DFT results

## C8H8O2Te2 (P-1)
HSE06+D3 results
volume: 12.4 Å³ per atom

## Mg2GaO4 (I4/mmm)
MACE-MPA-0 (machine-learned potential) results
formation energy: -1.87 eV per atom

## Al3Sc2In2N7 (I4/mmm), (001) in-plane biaxial strain of +1.5%, no out-of-plane cell relaxation
r2SCAN meta-GGA results
hole mass (harmonic mean over directions): 0.595 m_e
energy relative to the unstrained cell: 6.455 meV/atom
mean in-plane stress, positive in tension: 6.604 GPa

## NiGe (nickel monogermanide) (I4/mmm)
SCAN results
density of states within about 0.2 eV of the Fermi level: 0.432 states/eV per atom
mean Fermi velocity: 6.136 10⁵ m/s

## Ni2Au (P-3m1), cell parameters taken from Rh2Au
r2SCAN meta-GGA results
density of states within about 0.2 eV of the Fermi level: 1.000 states/eV per atom
mean Fermi velocity: 3.366 10⁵ m/s
spin polarisation near the Fermi level: -70.32 %
shear modulus (Hill average): 27.40 GPa
Young's modulus (Hill average): 73.24 GPa
elastic constant C11: 161.6 GPa

## CrZn3 (I4/mmm)
PET-OMat-S (machine-learned potential) results
remark: without LO-TO splitting
highest zone-center phonon: 223 cm⁻¹

## Ca2HfO4 (I4/mmm)
DFT (PBEsol) results
formation energy: -3.17 eV per atom

## Pt3Ni3GeSi5 (P4mm)
r2SCAN meta-GGA results
elastic constant C33: 393.9 GPa
elastic constant C44: 89.09 GPa
Poisson's ratio (Hill average): 0.325